| Crystal | Symmetry | Case | Theory | E_vac − E_F [eV] |
|---|---|---|---|---|
| copper chromium iridium selenide Cu2Cr3IrSe8 | P4332, #212 | (100) surface | r²SCAN | 5.44 |
| FeRhAl2 intermetallic | I4/mmm, #139 | (301) surface | r²SCAN | 4.47 |
| C15 Co2Hf(210) slab | Fd-3m, #227 | - | r²SCAN | 4.00 |
| WMoB2 | I41md | (110) surface | LDA | 5.05 |
| VCu intermetallic | P4/nmm, #129 | (102) surface | r²SCAN | 4.39 |
| ZrAsP(001) slab | P4/nmm, #129 | - | r²SCAN | 5.54 |
| Li3Ru2IrAl6 intermetallic | P-3m1, #164 | (10-11) surface | r²SCAN | 3.44 |
| Ti3Al7 intermetallic | C2/m, #12 | (11-1) surface | PBEsol | 4.48 |